Calculations on Hf3TaN4 (P4/mmm) (lattice fixed to that of Hf3ZrN4) with optB88-vdW yield a DOS within ~0.2 eV of EF of 0.321 states/eV per atom.
With r²SCAN+D3(BJ), we obtain for NaPVO4 (I-4) (remark: doubtful: the run may have ended in a false, metastable or unconverged electronic or spin state) a DOS within ~0.2 eV of EF of 0.723 states/eV per atom and a degree of spin polarisation around EF of 100 %.
With v2-sregTM, we obtain for In2NAs (R3m) a DOS within ~0.2 eV of EF of 0.170 states/eV per atom and a Fermi velocity averaged over the Fermi surface of 3.623 10⁵ m/s.
With DFT (r2SCAN), we obtain for Ti2V3C4 (C2/m) (pressurized to 12 GPa) a DOS within ~0.2 eV of EF of 0.391 states/eV per atom.
With optPBE-vdW, we obtain for Hf2V3Co (R-3m) a DOS within ~0.2 eV of EF of 0.862 states/eV per atom.
Calculations on TaVIr2 (I-4m2) (on the lattice of TaCoIr2) with PBEsol+SOC yield a DOS within ~0.2 eV of EF of 0.871 states/eV per atom.
Calculations on MgSnNi2 (Fm-3m) with LDA (VWN) yield a DOS within ~0.2 eV of EF of 0.495 states/eV per atom and a Fermi velocity averaged over the Fermi surface of 6.556 10⁵ m/s.
Calculations on V3Zn (Cmmm) with hybrid DFT (HSE06) yield a DOS within ~0.2 eV of EF of 0.626 states/eV per atom, a Fermi velocity averaged over the Fermi surface of 4.628 10⁵ m/s, a Voigt–Reuss–Hill shear modulus of 52.67 GPa, a Young's modulus E in the Hill approximation of 143.5 GPa, a Poisson's ratio (Voigt–Reuss–Hill average) of 0.362 and a longitudinal acoustic velocity (polycrystalline average) of 5.973 km s⁻¹.
Calculations on ordered Zr0.5Hf0.5Ru (Fm-3m) (lattice fixed to that of ZrNbRu2) with PBEsol+SOC yield a DOS within ~0.2 eV of EF of 0.228 states/eV per atom and a Fermi velocity averaged over the Fermi surface of 4.676 10⁵ m/s.
Calculations on Co2GaGe (Fm-3m) with DFT (PBEsol) yield a DOS within ~0.2 eV of EF of 0.403 states/eV per atom, a Fermi velocity averaged over the Fermi surface of 4.644 10⁵ m/s, a degree of spin polarisation around EF of 29.31 %, a Voigt–Reuss–Hill shear modulus of 60.00 GPa, a Young's modulus E in the Hill approximation of 163.0 GPa and a c11 of 271.3 GPa.
Calculations on NbMo2 (Fmmm) with DFT (PBEsol) yield a DOS within ~0.2 eV of EF of 0.527 states/eV per atom, a Fermi velocity averaged over the Fermi surface of 8.076 10⁵ m/s, a Voigt–Reuss–Hill shear modulus of 104.2 GPa, a Young's modulus E in the Hill approximation of 274.2 GPa, a Poisson's ratio (Voigt–Reuss–Hill average) of 0.316 and a longitudinal acoustic velocity (polycrystalline average) of 6.260 km s⁻¹.
Calculations on La2AsSe (P4/mmm) with DFT (r2SCAN) yield a DOS within ~0.2 eV of EF of 0.392 states/eV per atom and a Fermi velocity averaged over the Fermi surface of 6.643 10⁵ m/s.
Calculations on HfSnS2Te2 (P3m1) (+1% [11-20] uniaxial strain) with r²SCAN+D3(BJ) yield a DOS within ~0.2 eV of EF of 0.183 states/eV per atom, an elastic strain energy of 0.675 meV/atom and a σ_uniaxial (tensile > 0) of 0.752 GPa.
With DFT (r2SCAN), we obtain for Co2FePb (Fm-3m) a DOS within ~0.2 eV of EF of 0.168 states/eV per atom, a Fermi velocity averaged over the Fermi surface of 9.539 10⁵ m/s, a degree of spin polarisation around EF of 80.65 % and a max. atomic spin moment ms of 3.201 Bohr magnetons.
With optPBE-vdW, we obtain for Ti4RhAu3 (I4/mmm) a DOS within ~0.2 eV of EF of 1.210 states/eV per atom.
With hybrid DFT (HSE06), we obtain for Zn4CuSi (P4/mmm) a DOS within ~0.2 eV of EF of 0.234 states/eV per atom.